## GaNaSSe [I2₁2₁2₁]
r2SCAN+SOC results
effective mass of electrons: 0.27 m0

## Sr₂AuP (strontium gold phosphide) [Fm3̄m]
r2SCAN0 results
calculated lowest direct band-gap energy E_dir: 2.135 eV

## ZnYPO [R3̄m]
r2SCAN+D3(BJ) results
calculated lowest direct band-gap energy E_dir: 1.677 eV

## InAl3AsSb3 [Amm2]
mBJ results
mh* (harmonic average over directions): 0.206 m0

## intermetallic Zr₅V [C2/m]
MACE-MPA-0 (machine-learned potential) results
bulk modulus: 85 GPa

## LaAlSe2 [Pmn21]
GGA-PBEsol results
bulk modulus: 63 GPa

## InVPF₆ [P3]
GGA-PBEsol results
isotropic shear modulus μ (Hill approximation): 3.12 GPa
Hill Young's modulus EH: 7.82 GPa
elastic stiffness constant C11: 28.51 GPa
elastic stiffness constant C12: 8.31 GPa
elastic stiffness constant C13: 1.19 GPa
elastic stiffness constant C33: 1.67 GPa

## LaInSeS [Pm]
WC results
remark: doubtful: the gap is so narrow that the bands may be crossed or inverted
calculated Eg: 0.05 eV

## Cs₃RbCu₂P₂ (cesium rubidium copper phosphide) [Pm]
GGA-PBEsol results
enthalpy of formation: -0.29 eV/atom

## Ti₃GeO₈ [C222]
optB88-vdW results
cell volume per atom: 11.6 Å^3/atom

## AlGa₂AsSb₂ [P3m1], uniaxial strain ∥ [0001]: +0.75%
HSE results
E_strain: 0.531 meV atom⁻¹
σ (uniaxial, tension positive): 0.831 GPa

## intermetallic Mg₂La₃In [Cmmm]
HSE results
calculated Eg: 0.00 eV

## Hg4S3Te [R3m]
LDA results
cell volume per atom: 27.2 Å^3/atom

## intermetallic TaRh [P4/mmm]
r²SCAN results
cell volume per atom: 15.6 Å^3/atom

## Ba2O5I [C2], on the lattice of Sr2O5I
r2SCAN+D3(BJ)-ATM results
calculated Eg: 0.00 eV

## Mg₂CdZnSe₄ (magnesium cadmium zinc selenide) [P4̄m2]
HSE results
effective mass of electrons: 0.17 m0